Co4AgPd3 (space group R-3m) by MACE-MPA-0 (machine-learned potential) => θD from the mean sound velocity 369.6 K
CsGaTeS (space group Cc) by GGA-PBE => atomic volume 39.0 Å3/atom
zinc-blende aluminium phosphide(110) surface (space group #216), slab thickness = 9.7 Å by CHGNet 0.3.0 (machine-learned potential) => surface energy 0.53 J m⁻²
TaNb2N3 (space group Amm2) by MACE-MPA-0 (machine-learned potential) => E_f -1.09 eV atom⁻¹
LaIrSi3 (space group #107), neutral vacant silicon site (VSi) (5-fold site), 25-site supercell, all Δμ = 0 relative to the elemental phases by GGA-PBE => ΔEf 1.93 eV
ZnCd2Hg3S3Te3(010) surface (space group #8), slab thickness = 13.0 Å by GGA-PBEsol => electron affinity (EA) 4.76 eV
PdNiGeSi(100) surface (space group #31), slab thickness = 6.9 Å by GGA-PBE => density of states within about 0.2 eV of the Fermi energy 0.417 states/eV per atom
Ta3TiC4 (space group #123), neutral vacant tantalum site (VTa) (site 2 of 2), 32-site supercell, all Δμ = 0 relative to the elemental phases by RPBE (remark: doubtful: it includes the strain energy of another functional's geometry) => ΔEf 4.20 eV
RuPtAl2 (space group #225) by r²SCAN => density of states within about 0.4 eV of the Fermi energy 0.317 states/eV per atom
Mg6HgSn (space group #123), neutral vacant mercury site (VHg), 32-atom simulation cell by r²SCAN => density of states within about 0.4 eV of the Fermi energy 0.364 states/eV per atom
ScInAlN3 (space group #156), lead atom occupying an indium lattice site (PbIn), doped at 1 in 4, biaxially strained by -1.5% in the (0001) plane by GGA-PBEsol (remark: doubtful: the moment doesn't fit the electron count, so bands are partly filled on this k-mesh) => net magnetic moment of the simulation cell (spin only) 0.621 μ_B, largest local spin magnetic moment μ_spin 0.131 μ_B
chalcopyrite copper aluminum sulfide(110) surface (space group #122), slab thickness = 5.6 Å by GGA-PBEsol => ionization potential 5.71 eV